GGA-PBEsol run on TiSiNbGe₃ (space group No. 5), (100) slab, 4.3 Å film finished: surface formation energy = 1.4 J m⁻²
GGA-PBEsol run on MnNiCu₂ (space group No. 139), (100) slab, 7.0 Å film finished: average nearest-neighbor distance = 2.446 angstrom, geometric slab thickness excluding atomic radii = 5.314 angstrom, shortest interatomic contact = 2.418 angstrom
HSE06 hybrid DFT run on TlPO₃ (space group No. 14), (001) slab, 6.0 Å film finished: computed bandgap = 5.2 eV
vdW-DF-C09 run on Pd₃AgSe₆ (space group No. 146) (remark: doubtful) finished: D(E) averaged from about 0.4 eV below to about 0.4 eV above E_F = 0.474 states/eV per atom
HSE06 hybrid DFT run on ZnReF₆ (space group No. 148), Ag_{Zn} defect, 1 in 4 finished: computed largest energy gap near the Fermi level = 2.765 eV, computed energy of the lowest unoccupied state relative to the highest occupied state = 0.000 eV, net spin magnetization integrated over the cell = 11 Bohr magnetons, largest atomic spin magnetic moment = 1.823 Bohr magnetons
optB88-vdW run on IrRhCoCu (space group No. 156), (112̄0) slab, 7.9 Å film (remark: doubtful: it includes the strain energy of another functional's geometry) finished: surface formation energy = 2.8 J m⁻²
GGA-PBEsol run on BiNbO₄ (space group No. 88), (001) slab, 8.4 Å film finished: surface formation energy = 0.6 J m⁻²
r2SCAN meta-GGA run on In₄NP₃ (space group No. 156) finished: a = 4.020 angstrom, c-axis length = 13.19 angstrom
r2SCAN meta-GGA run on Cs₂PtH₄ (space group No. 136), (100) slab, 12.2 Å film finished: computed smallest valence-to-conduction band gap at the same k-point = 3.340 eV
MS-PBEl run on stishovite (SiO₂), As_{Si} defect, 1 in 8 (remark: doubtful) finished: net spin magnetization integrated over the cell = 0.499 Bohr magnetons, largest atomic spin magnetic moment = 0.158 Bohr magnetons
GGA-PBEsol run on ScRu₂Ge₂ (space group No. 139) finished: incompressibility = 156 GPa
GGA-PBEsol run on ZnGa₂S₄ (space group No. 111), Ag_{Zn} defect, 1 in 4 (remark: doubtful: the moment doesn't fit the electron count, so bands are partly filled on this k-mesh) finished: net spin magnetization integrated over the cell = 0.555 Bohr magnetons, largest atomic spin magnetic moment = 0.076 Bohr magnetons
HSE06 hybrid DFT run on Sr₂Ir, (110)-oriented slab, about 8 Å thick finished: D(E) averaged from about 0.2 eV below to about 0.2 eV above E_F = 0.638 states/eV per atom
BEEF-vdW run on BaLa₅Sb₆ (space group No. 12) (remark: doubtful: it includes the strain energy of another functional's geometry) finished: E_form = -1.2 eV atom⁻¹
optPBE-vdW run on Al6C3N2 (space group R-3m), Si substituting for Al (next to 1 C and 3 N), 1 in 24 finished: computed energy of the lowest unoccupied state relative to the highest occupied state = 0.000 eV
HSE06 hybrid DFT run on Fe₇Co (space group No. 139), (100) slab, 5.9 Å film finished: D(E) averaged from about 0.2 eV below to about 0.2 eV above E_F = 0.299 states/eV per atom, spin polarization near the Fermi level = -37.48 %, largest atomic spin magnetic moment = 3.233 Bohr magnetons
r2SCAN meta-GGA run on Mo3Rh5 (space group Amm2), W substituting for Mo (site 3 of 3), 1 in 12 finished: D(E) averaged from about 0.4 eV below to about 0.4 eV above E_F = 0.755 states/eV per atom
r2SCAN meta-GGA run on tetragonal AgInSe₂, Mo_{In} defect, 1 in 8 finished: a = 6.122 angstrom, c-axis length = 11.87 angstrom, mean dopant–neighbour distance over the 4 closest atoms = 2.441 angstrom, ΔV/V (per-atom volumes) = -0.936 %
mBEEF run on Pt₂Ag (space group No. 11), (100) slab, 8.1 Å film (remark: doubtful: it includes the strain energy of another functional's geometry) finished: surface formation energy = 1.2 J m⁻²
HISS run on Sc₂RuZn₄ (space group No. 129), (100) slab, 13.4 Å film (remark: doubtful: it includes the strain energy of another functional's geometry) finished: surface formation energy = 1.5 J m⁻²
GGA-PBEsol run on IrCoPtAl (space group P4mm) finished: cell volume per atom = 13 Å³/atom
GGA-PBEsol run on InGaSTe (space group Pm) finished: a = 4.811 angstrom, lattice parameter b = 4.049 angstrom, c-axis length = 10.60 angstrom
r2SCAN meta-GGA run on zinc blende AlAs, (110) slab, 4.0 Å film finished: average nearest-neighbor distance = 2.383 angstrom, geometric slab thickness excluding atomic radii = 2.428 angstrom, shortest interatomic contact = 2.383 angstrom
GGA-PBEsol run on Au₂AgIn₂ (space group No. 59) finished: E_form = -0.2 eV atom⁻¹